Calculated properties

Formula, Symmetry, Functional, Result
Cs4HgAs2, R-3m, r²SCAN+rVV10, hole eff. mass (ab plane) 1.5 m₀; effective mass of holes in the c direction 1.2 m₀
potassium phthalimide, "P2₁/c, #14", r²SCAN+rVV10, effective hole mass along a direction 2° from the a axis 3.1 m₀; hole mass along the b-axis 12 m₀; effective mass of holes at 2° to the ab-plane normal 48 m₀